{"formula": "Ag2CuSbSe4", "sg": "I-42m", "xc": "r2SCAN+rVV10", "formation energy [eV/atom]": -0.13}
{"formula": "Ag15 Al1 Cd8 Ge7 Se32 Zn1", "sg": "#1", "case": "(10-1) slab", "xc": "r2SCAN", "surface energy [J/m2]": 0.33}
{"formula": "C3 Tl2 Zr4", "sg": "#166", "xc": "r2SCAN", "density [g/cm³]": 8.68, "cohesive energy [eV/atom]": 6.29, "states at Fermi level [per eV per atom]": 0.34}
{"formula": "H2 S4 Sr1", "sg": "#4", "case": "(100) slab", "xc": "HSE06, as a correction to r2SCAN+rVV10", "ionisation energy by HSE06 at the most stable face [eV]": 5.47, "electron affinity by HSE06 [eV]": 2.70}
{"formula": "Ac2Sn2O7", "sg": "Fd-3m", "xc": "HSE06", "formation energy [eV/atom]": -2.57}
{"formula": "C3 N3 Y2 Zr4", "sg": "#164", "case": "(01-14) slab", "xc": "r2SCAN", "adsorption energy of H by r2SCAN [eV]": -0.45}
{"formula": "Si7C7H9", "sg": "Cm", "xc": "r2SCAN", "volume [Å³/atom]": 10.8}
{"formula": "orthorhombic perovskite NaMgH3", "xc": "r2SCAN", "bulk modulus [GPa]": 41}
{"formula": "Ge3 Hf1 Mn1 V2 Zr2", "sg": "#59", "xc": "r2SCAN", "shear modulus [GPa]": 82, "Young's modulus [GPa]": 203}
{"formula": "Ca1 Rh3 Si2", "sg": "#74", "case": "(121) slab", "xc": "r2SCAN", "surface energy [J/m2]": 1.85}
{"formula": "Mg3 Ni2", "sg": "#164", "case": "(0001) slab", "xc": "r2SCAN", "remark": "on (0001), nearest to Mg and Ni", "barrier to splitting gaseous H2 in r2SCAN [eV]": 0.29, "transition-state energy for splitting H2 in r2SCAN [eV]": 0.29}
{"formula": "Bi1 Hf1 Na1 Ta6", "sg": "#129", "xc": "r2SCAN", "density [g/cm³]": 13.12, "cohesive energy [eV/atom]": 6.43, "states at Fermi level [per eV per atom]": 0.937}
{"formula": "Cu9 K1 Mg1 Mn1 S13 Sb4", "sg": "#5", "xc": "HSE06", "formation energy [eV/atom]": -0.50}
{"formula": "PrNi5", "sg": "P6/mmm", "case": "(0001) surface", "xc": "learned potential, on a structure that it relaxed and DFT didn't", "adsorption energy of C by a learned potential, on a structure that it relaxed and DFT didn't [eV]": 1.88, "adsorption energy of O by a learned potential, on a structure that it relaxed and DFT didn't [eV]": -1.09, "adsorption energy of C less that of O by a learned potential, on a structure that it relaxed and DFT didn't [eV]": 2.98}
{"formula": "Be1 C1 N2", "sg": "#119", "xc": "HSE06", "calculated least direct gap [eV]": 5.52}
{"formula": "Ca3 O7 Sn2", "sg": "#62", "case": "(010) slab", "xc": "r2SCAN", "surface energy [J/m2]": 0.94}